Calculated properties

- tetragonal AuPd4Sc5 (space group P4/mmm, tetragonal): HSE06 hybrid DFT (remark: doubtful: it includes the strain energy of another functional's geometry) E_form -1.01 eV atom⁻¹